DFT results

Crystal	Symmetry	System	observed	Functional	Remark	Result
ZnP2S6	C2/c	Cl on S's site, site 8f at 0.11 0.09 0.59	-	r²SCAN with HSE06 band edges	-	(+1/-1) thermodynamic transition level above the valence band edge 1.58 eV; (+1/-1) thermodynamic transition level below the conduction band edge 1.47 eV
YSnF₇	P2₁/c, #14	point defect S_F, 4e site (0.02, 0.74, 0.95)	-	r²SCAN with HSE06 band edges	further charges may be stable	number of unpaired spins in charge state +3 0.00; number of unpaired spins in charge state +2 1; number of unpaired spins in charge state +1 0.00; number of unpaired spins in charge state 0 1; number of unpaired spins in charge state -1 0.00
Sr₃ZnPdO₆	R3̄c, #167	point defect V_Sr	-	r²SCAN with HSE06 band edges	-	(-1/-2) thermodynamic transition level above the valence band edge 0.91 eV; (-1/-2) thermodynamic transition level below the conduction band edge 2.91 eV
Al₂GeS	I4̄2d, #122	(110) face, Al₂GeS-terminated, with Al₂GeS beneath, from the bulk band edges	-	r2SCAN	-	IP 5.33 eV
CsHg₂PuBr₈	P1̄, #2	-	-	r²SCAN+rVV10	-	absolute local spin moment on Pu including SOC 4.62 μB; net spin moment with SOC 4.86 μB per formula unit
Mo₉O₂₆	P2/c, #13	-	Mo9O26 (phase not stated): formation enthalpy = -6531 kJ/mol	r2SCAN	-	formation energy -2.09 eV per atom
bixbyite In2O3	Ia-3	C on O's site next to C on O's site	-	PBE0	C_O–C_O(+6) may not be converged; a level of C_O–C_O may be missing	(+6/+4) thermodynamic transition level above the valence band edge 0.87 eV
cubic perovskite cesium strontium trifluoride	-	(210) face, SrF₂-terminated, with CsF beneath, from the bulk band edges	-	r2SCAN	-	electron affinity (EA) -0.17 eV
PdSe₂O₅	C2/c, #15	point defect Liᵢ	-	r²SCAN+rVV10 with HSE06 band edges	further charges may be stable	number of unpaired spins in charge state +1 0.00; number of unpaired spins in charge state 0 1
NaPrTe₂	Fd3̄m, #227	point defect F_Te	-	HSE06	4f levels left out	(+1/0) thermodynamic transition level above the valence band edge 1.60 eV; (+1/0) thermodynamic transition level below the conduction band edge 0.02 eV
Gd₄Zr₃O₁₂	P1̄, #2	-	-	r2SCAN	-	nearest-neighbour Zr–O distance 2.06 Å; nearest-neighbour Gd–O distance 2.25 Å
wurtzite gallium(III) phosphide	P6₃mc, #186	point defect Hᵢ	-	r²SCAN with HSE06 band edges	-	zero-phonon line for electron capture in charge state 0 1.30 eV; structural relaxation energy after a defect of charge 0 captures an electron 0.81 eV; mean phonon energy Eph for capture of an electron by the 0 charge state 43 meV; classical barrier for nonradiative electron capture in the 0 charge state 0.07 eV
antiperovskite Sc₃InN	-	Al as a dilute alloying solute	-	r2SCAN	it replaces In; with a chemical potential of -1.95 eV for the replaced atom	impurity solution energy relative to its pure element -1.59 eV
Sr₃Ge₂B₆O₁₆	P1̄, #2	(001) face, terminated by half a layer of O, with GeO, half a layer of O and BO beneath	-	r2SCAN	-	outward displacement of the outermost O atoms relative to the slab centre -0.26 Å
BaSrPt	C2/m, #12	-	-	r²SCAN+rVV10	-	out-of-plane distance between a layer's outermost nuclei 3.33 Å; interlayer spacing in the crystal 7.26 Å; shortest interatomic distance between layers 4.63 Å
Mg2Rh3Zn	Cmmm	(010) surface, ending in MgRh over RhZn	-	r2SCAN	-	surface energy per unit area 1.72 J m⁻²
Au₂S (aurous sulfide)	Pn3̄m, #224	(100) face, terminated by half a layer of Au, with S beneath	-	r2SCAN	-	surface energy per unit area 0.60 J m⁻²
Cd2TeSe	I-42d	Te on Cd's site, in the growth that favours it most	-	r²SCAN+rVV10 with HSE06 band edges	-	charge-state +2 formation energy (EF at the VB maximum) 0.80 eV; charge-state +1 formation energy (EF at the VB maximum) 0.98 eV; charge-state 0 formation energy (EF at the VB maximum) 1.59 eV; charge-state -1 formation energy (EF at the VB maximum) 2.96 eV; charge-state -2 formation energy (EF at the VB maximum) 4.51 eV
CuHg2InSe4	Cm	(20-1) surface, ending in half a plane of Hg over Cu and, on the other side, ending in half a plane of Hg over Se	-	r²SCAN+rVV10	-	average surface energy of the two slab faces 0.33 J m⁻²; azimuthally averaged mean surface stress (tensile > 0) 0.3 N/m
CuGa₀.₈₇₅B₀.₁₂₅S₂	I4̄2d, #122	substitutionally disordered alloy	-	r2SCAN	-	mixing energy 13.1 meV per atom; regular solution parameter Ω 0.478 eV per shared site; ρ 4.39 g/cm³; volume expansion relative to Vegard's rule 0.0 %
Al₀.₂₅₄Pt₀.₇₄₆	Fm3̄m, #225	substitutionally disordered alloy	-	r2SCAN	-	mean separation between nearest-neighbor aluminum atoms 3.00 Å; mean nearest-neighbor Al–Pt bond distance 2.68 Å; mean separation between nearest-neighbor platinum atoms 2.83 Å
ZnV₁.₅Fe₀.₅O₄	I4₁/a, #88	substitutionally disordered alloy	-	r²SCAN+U	-	mean nearest-neighbor V–O bond distance 2.02 Å; mean nearest-neighbor Fe–O bond distance 2.03 Å
YPdPt₂	P4/mmm, #123	(111) face, YPdPt₂-terminated, with YPdPt₂ beneath	-	r2SCAN	-	workfunction 4.25 eV
CsSmSiS₄	P2₁2₁2₁, #19	point defect N_S, Wyckoff site 4a, (x, y, z) = (0.11, 0.25, 0.85), atomic chemical potentials minimizing the defect formation energy	-	r²SCAN+rVV10 with HSE06 band edges	-	charge-state +1 formation energy (EF at the VB maximum) 1.67 eV; charge-state 0 formation energy (EF at the VB maximum) 2.61 eV; charge-state -1 formation energy (EF at the VB maximum) 3.82 eV